{"compound": "TlPb2InCl8 (thallium lead indium chloride)", "space_group": "P2/m", "method": "r²SCAN+rVV10", "electron m* at 4° relative to [101] [m₀]": 0.39, "electron m* at 6° relative to [10−1] [m₀]": 1.2, "electron m* (∥ b) [m₀]": 11}
{"compound": "CsAgF5 (cesium silver fluoride)", "space_group": "Immm", "method": "r²SCAN shifted to the HSE06 gap", "n_a(589 nm)": 0.18, "refractive index at 589 nm for light polarized along b": 1.94, "real part of the refractive index for E ∥ c at 589 nm": 1.93}